DFT results

With r2SCAN+DMFT at 600 K with a fixed double counting, paramagnetic, we obtain for VPdAu (space group Pmmn) (double counting: fixed, bands: r2scan, kelvin: 600) an energy gap from paramagnetic DMFT of 0.0 eV, a largest dynamically screened local magnetic moment along a single axis in the paramagnetic phase (DMFT) of 0.97 μ_B and a largest DMFT instantaneous on-site magnetic moment (z component) of 2.21 μ_B. With PBEsol+DMFT at 600 K, paramagnetic, we obtain for Ca$_5$Cr$_3$O$_{13}$ (space group P6$_3$/m) (double counting: following, bands: pbesol, kelvin: 600) an energy gap from paramagnetic DMFT of 0.0 eV, a DFT+DMFT mass enhancement factor of 1.56, a linear specific-heat coefficient γ (DMFT, per f.u.) of 128.4 mJ/(mol K²), a largest dynamically screened local magnetic moment along a single axis in the paramagnetic phase (DMFT) of 0.66 μ_B and a largest DMFT instantaneous on-site magnetic moment (z component) of 1.72 μ_B. Calculations on Co$_2$PdS$_4$ (space group R3m) (u: 10.0, j: 1.3, double counting: fixed, bands: pbesol, kelvin: 600) with PBEsol+DMFT at 600 K with U = 10 eV, J = 1.3 eV and a fixed double counting, paramagnetic yield an energy gap from paramagnetic DMFT of 0.0 eV, a DFT+DMFT mass enhancement factor of 1.77, a linear specific-heat coefficient γ (DMFT, per f.u.) of 14.3 mJ/(mol K²), a largest dynamically screened local magnetic moment along a single axis in the paramagnetic phase (DMFT) of 0.94 μ_B and a largest DMFT instantaneous on-site magnetic moment (z component) of 1.76 μ_B. With PBEsol+DMFT at 600 K with a fixed double counting, paramagnetic, we obtain for CoGePd (space group Cmcm) (double counting: fixed, kelvin: 600) an energy gap from paramagnetic DMFT of 0.0 eV, a DFT+DMFT mass enhancement factor of 2.30, a linear specific-heat coefficient γ (DMFT, per f.u.) of 22.0 mJ/(mol K²), a largest dynamically screened local magnetic moment along a single axis in the paramagnetic phase (DMFT) of 0.70 μ_B and a largest DMFT instantaneous on-site magnetic moment (z component) of 1.53 μ_B. With r2SCAN+DMFT at 600 K with a fixed double counting, paramagnetic, we obtain for Co$_6$NiPd (space group Fm$\bar{3}$m) (double counting: fixed, bands: r2scan, kelvin: 600) an energy gap from paramagnetic DMFT of 0.0 eV, a largest dynamically screened local magnetic moment along a single axis in the paramagnetic phase (DMFT) of 0.83 μ_B and a largest DMFT instantaneous on-site magnetic moment (z component) of 1.62 μ_B. With r2SCAN+DMFT at 600 K with a fixed double counting, paramagnetic, we obtain for Fe$_7$Ge (space group Im$\bar{3}$m) (double counting: fixed, kelvin: 600) an energy gap from paramagnetic DMFT of 0.0 eV, a largest dynamically screened local magnetic moment along a single axis in the paramagnetic phase (DMFT) of 2.20 μ_B and a largest DMFT instantaneous on-site magnetic moment (z component) of 2.55 μ_B. Calculations on FeGa$_7$Mn$_2$N$_{10}$ (space group P$\bar{4}$m2) (double counting: fixed, bands: r2scan, kelvin: 600) with r2SCAN+DMFT at 600 K with a fixed double counting, paramagnetic yield an energy gap from paramagnetic DMFT of 0.0 eV, a largest dynamically screened local magnetic moment along a single axis in the paramagnetic phase (DMFT) of 1.15 μ_B and a largest DMFT instantaneous on-site magnetic moment (z component) of 2.17 μ_B. With PBEsol+DMFT at 600 K with U = 5.2 eV and a fixed double counting, paramagnetic, we obtain for C$_3$Cr$_4$Nb (space group R$\bar{3}$m) (u: 5.2, double counting: fixed, bands: pbesol, kelvin: 600) an energy gap from paramagnetic DMFT of 0.0 eV, a DFT+DMFT mass enhancement factor of 1.80, a linear specific-heat coefficient γ (DMFT, per f.u.) of 33.2 mJ/(mol K²), a largest dynamically screened local magnetic moment along a single axis in the paramagnetic phase (DMFT) of 0.87 μ_B and a largest DMFT instantaneous on-site magnetic moment (z component) of 2.17 μ_B.